1. orthorhombic La3AuZn3 (space group Imm2): r²SCAN CIE L* 84, CIELAB a* -1, CIE b* 8, CIELAB chroma C* 8
2. tetragonal BaCr4Sb2O12 (space group I4/m): r2SCAN+U ab-plane effective electron mass 7.2 m_0, m_e*[001] 2.0 m_0
3. tetragonal Ca2Ru3CuGe4 (space group P-4m2): r²SCAN unsigned quadrupole coupling constant (QCC) of Cu 10.1 MHz, position of the highest-frequency peak in the copper NQR spectrum 5.05 MHz
4. monoclinic ScCu2Zn2Ga2 (space group C2/m): r²SCAN shortest Cu–Cu distance 2.44 Å, Cu–Zn nearest-neighbor distance 2.49 Å, Zn–Ga nearest-neighbor distance 2.52 Å, Sc–Ga nearest-neighbor distance 2.84 Å
5. La8RhAg2 (space group C2/m): r²SCAN theoretical band-gap energy 0.00 eV
6. orthorhombic Sr2GeSe2S2 (space group Ama2): r2SCAN+SOC valence-band spin splitting 0.00 meV, valence-band spin-splitting strength α_v 0.15 eV Å, spin-splitting energy ΔE (CB) 0.00 meV
7. orthorhombic CrRuO4 (space group Cmmm): r2SCAN+U zz component of the Cr electric-field-gradient tensor in its principal axis system -3.54 ×10²¹ V/m², EFG asymmetry parameter η at the Cr site 0.65, unsigned quadrupole coupling constant (QCC) of Cr 12.9 MHz, position of the highest-frequency peak in the chromium NQR spectrum 6.87 MHz, zz component of the Ru electric-field-gradient tensor in its principal axis system -4.94 ×10²¹ V/m², EFG asymmetry parameter η at the Ru site 0.58
8. monoclinic CmMo2O7F (space group P2/c): r²SCAN zz component of the Mo electric-field-gradient tensor in its principal axis system 12.1 ×10²¹ V/m², EFG asymmetry parameter η at the Mo site 0.54, unsigned quadrupole coupling constant (QCC) of Mo 6.44 MHz, position of the highest-frequency peak in the molybdenum NQR spectrum 1.84 MHz, zz component of the F electric-field-gradient tensor in its principal axis system 3.22 ×10²¹ V/m², EFG asymmetry parameter η at the F site 0.01